Simulation summary

calcium cyanamide (CaCN2) (R-3m) by DFT-LDA → formation energy -1.1 eV/atom [measured: formation enthalpy = -83.8 kcal/mol (298 K)]
Ag3La2Ba (P4/mmm) by mBEEF → formation energy -0.3 eV/atom
ordered Ta2.5Nb0.5C2 (P4/m) by DFT (PBEsol) → formation energy -0.2 eV/atom
Fr2K2OBr2 (I4/mmm) by r2SCAN meta-GGA → formation energy -1.7 eV/atom